r²SCAN predicts that TlNbO2F2 [Pc] has a pressure coefficient of the mean refractive index of 23.11 10⁻³ per GPa, a largest stress-optical coefficient of 137.52 per TPa, a max. AOFM for longitudinal acoustic waves of 90.08 10⁻¹⁵ s³/kg and a maximum n⁷p²/(ρv) for Brillouin scattering of 950.6 10⁻⁹ m² s/kg.